Calculations on Yb2FeH6 (Fm-3m) with DFT (PBEsol) yield a bulk modulus B of 72 GPa.